Simulation summary

crystal & space group & functional & incompressibility [GPa] \\
\hline
Y2Ir2Zn & Immm & PET-MAD-S 1.6 (machine-learned potential) & 117 \\
WTiRh6 & P-6m2, #187 & MACE-MPA-0 (machine-learned potential) & 287 \\
W2Ru3Al & P4/mmm, #123 & DFT-PBEsol & 286 \\
Hf2Se3Te & P3m1, #156 & HSE06+D3(BJ) & 40 \\